- Hf2ZrPtS8 (C2/m): HSE06 hybrid DFT mean distance between the zirconium site and the 6 closest atoms 2.565 Å
- TiZr₂Se₄S₂ (C2/m): r²SCAN+D3(BJ) mean distance between the zirconium site and the 6 closest atoms 2.636 Å
- Zr₂HfGeO₈ (P2/m): HSE06 hybrid DFT mean distance between the zirconium site and the 6 closest atoms 2.088 Å
- ZrSn₂F₈ (C2/m): rVV10 mean distance between the zirconium site and the 6 closest atoms 2.038 Å
- ZrTeS₄ (P2/m): r²SCAN+D3(BJ) mean distance between the zirconium site and the 6 closest atoms 2.578 Å
- ZrPtS2Se2 (C2/m): r²SCAN+rVV10 mean distance between the zirconium site and the 6 closest atoms 2.637 Å